Simulation summary

Compound & Symmetry & Theory & Θ$_{CW}$ [K] \\
\hline
Si2 Ti2 Y1 & #139 & r2SCAN meta-GGA & 236 \\
BaLaTi2O6 & P4/mmm & r2SCAN meta-GGA & 46 \\
Ag4 Eu1 Sb2 & #166 & r²SCAN+U & 6.3 \\
Co6 Mo1 Nb1 & #187 & r2SCAN meta-GGA & 94 \\
Ni1 O6 Ru1 Te1 & #163 & r2SCAN meta-GGA & 68 \\
Ca5 Cu2 O12 Rh2 & #1 & r2SCAN meta-GGA & -89 \\
Ag1 V1 Zr2 & #123 & r2SCAN meta-GGA & 140 \\
C5 Ca4 Ni2 Ru1 & #12 & r2SCAN meta-GGA & 17 \\